| Compound | System | Functional | Shortest bond from adsorbate Mo to surface Si [Å] | Shortest bond from adsorbate Cl to surface Mo [Å] | Shortest bond from adsorbate O to surface Si [Å] | Longest Mo-Cl bond length within the adsorbate [Å] | Mo-O bond length within the adsorbate [Å] |
|---|---|---|---|---|---|---|---|
| MoO2Cl2 adsorbed on Si-terminated Mo3Si(110) precovered with 5.9 I per nm² | 1.35 nm² cell | rev-vdW-DF2 | 2.99 | 2.49 | 1.70 | 2.42 | 1.85 |